DFT results

- clean Ta(110), W atom (in C5O5W; bonded to 5 C, and to 2 Ta of the surface) of reacted W(CO)6 (split into C5O5W (on Ta) and CO (on Ta)), 0.81 nm⁻² coverage: r2SCAN+rVV10 (remark: other products may be lower) shortest W–C bond length 2.00 Å, d_max(W–C) 2.26 Å, minimum W–Ta bond distance to the substrate 2.72 Å, d_max(W–Ta) to the surface 2.82 Å, vertical distance above the highest heavy atom of the adsorbate-free surface 2.2 Å
- clean Ru(0001), W atom (in C5O5W; bonded to 5 C, and to 3 Ru of the surface) of the adsorbed product of the step W(CO)6 → W(CO)5* + CO*, 0.99 nm⁻² coverage: r2SCAN+rVV10 (remark: the product may have lower forms) shortest W–C bond length 2.02 Å, d_max(W–C) 2.20 Å, minimum W–Ru bond distance to the substrate 2.64 Å, d_max(W–Ru) to the surface 3.23 Å, vertical distance above the highest heavy atom of the adsorbate-free surface 2.2 Å